| crystal | symmetry | system | method | remark | calculated band gap [eV] |
|---|---|---|---|---|---|
| Mo5Ta3 | #44 | pressure: 4 GPa | HSE06 | - | 0.00 |
| M'-TaLuO4 | #13 | under biaxial strain of -1.5% in the (010) plane | PBEsol | - | 3.99 |
| SnCr3 | #223 | - | r2SCAN+SOC | - | 0.00 |
| GeSi12C | #160 | - | GFN1-xTB (tight binding) | doubtful: so small a gap may close between the k-points | 0.05 |